{"formula": "AlGaZnO4", "sg": "Imma", "case": "neutral v_Al defect, 28-atom cell", "xc": "GGA-PBEsol", "total spin moment m_s of the cell [Bohr magnetons]": 3.002, "largest atomic spin magnetic moment [Bohr magnetons]": 0.376}
{"formula": "GeO2", "sg": "Pa-3", "case": "neutral Ge vacancy, 24-atom cell", "xc": "PBE+D3(BJ)", "total spin moment m_s of the cell [Bohr magnetons]": 4, "largest atomic spin magnetic moment [Bohr magnetons]": 0.255}
{"formula": "rutile magnesium difluoride", "sg": "P4_2/mnm", "case": "S_F defect, under +1.5% of biaxial strain in the (001) plane, 1 in 16", "xc": "GGA-PBE", "total spin moment m_s of the cell [Bohr magnetons]": 1, "largest atomic spin magnetic moment [Bohr magnetons]": 0.526}
{"formula": "Cs2AgInCl6 double perovskite", "sg": "Fm-3m", "case": "Zn substituting for In, 1 in 4", "xc": "GGA-PBEsol", "remark": "doubtful", "total spin moment m_s of the cell [Bohr magnetons]": 0.452, "largest atomic spin magnetic moment [Bohr magnetons]": 0.079}
{"formula": "MoWSe4", "sg": "P-6m2", "case": "neutral Se_W defect, 24-atom cell", "xc": "HSE06", "remark": "doubtful", "total spin moment m_s of the cell [Bohr magnetons]": 0.500, "largest atomic spin magnetic moment [Bohr magnetons]": 0.096}
{"formula": "BaSrCl4", "sg": "P4/mmm", "case": "neutral Ba vacancy, 24-atom cell", "xc": "GGA-PBEsol", "total spin moment m_s of the cell [Bohr magnetons]": 1.92, "largest atomic spin magnetic moment [Bohr magnetons]": 0.142}
{"formula": "SnZn2GeO6", "sg": "R3", "case": "neutral v_Sn defect, 40-atom cell", "xc": "GGA-PBE", "total spin moment m_s of the cell [Bohr magnetons]": 4, "largest atomic spin magnetic moment [Bohr magnetons]": 0.335}
{"formula": "In4Te2SeS", "sg": "P3m1", "case": "Sb_S defect, 1 in 4", "xc": "rev-vdW-DF2", "remark": "doubtful: the moment doesn't fit the electron count, so bands are partly filled on this k-mesh", "total spin moment m_s of the cell [Bohr magnetons]": 0.554, "largest atomic spin magnetic moment [Bohr magnetons]": 0.053}
{"formula": "Cd4Mg2Se3Te3", "sg": "P3m1", "case": "Sb_Cd defect (site 2 of 4), 1 in 12", "xc": "GGA-PBE", "remark": "doubtful: the moment doesn't fit the electron count, so bands are partly filled on this k-mesh", "total spin moment m_s of the cell [Bohr magnetons]": 0.778, "largest atomic spin magnetic moment [Bohr magnetons]": 0.201}
{"formula": "SnSi4C5", "sg": "R3m", "case": "neutral v_Sn defect, 40-atom cell", "xc": "r²SCAN", "remark": "doubtful: the moment doesn't fit the electron count, so bands are partly filled on this k-mesh", "total spin moment m_s of the cell [Bohr magnetons]": 1.125, "largest atomic spin magnetic moment [Bohr magnetons]": 0.383}
{"formula": "boron thiophosphate (BPS4)", "sg": "I222", "case": "Ge_P defect, 16.7% Ge", "xc": "LDA", "remark": "doubtful", "total spin moment m_s of the cell [Bohr magnetons]": 0.001, "largest atomic spin magnetic moment [Bohr magnetons]": 0.000}
{"formula": "antimony selenide iodide (SbSeI)", "sg": "Pnma", "case": "neutral Se_I defect, 24-atom cell", "xc": "r2SCAN+rVV10", "total spin moment m_s of the cell [Bohr magnetons]": 1, "largest atomic spin magnetic moment [Bohr magnetons]": 0.310}